Calculated properties

According to r²SCAN, Mg on the In site in ordered In0.5Al0.5P (P-4m2, No. 115) has a nearest-neighbour Mg–P distance, charge state 0 of 2.49 Å, a Mg dopant offset from the lattice site at q = 0 of 0.04 Å, a nearest-neighbour Mg–P distance, charge state -1 of 2.51 Å and a Mg dopant offset from the lattice site at q = -1 of 0.01 Å.